Calculated properties

- N2O* on Mo(110) at an acac precoverage of 2.3 nm⁻², 1.75 nm² cell, acac: acetylacetonate: rev-vdW-DF2 (remark: the layer rearranges into a higher form than its reference, and a lower one may exist; an adsorbed state may be short-lived; it may split as it lands; the layer has a lower arrangement that the search missed) shortest adsorbate-to-substrate N–Mo bond distance 2.07 angstrom, shortest adsorbate-to-substrate O–Mo bond distance 1.98 angstrom, intra-adsorbate N–N bond length 1.35 angstrom, intra-adsorbate N–O bond length 1.49 angstrom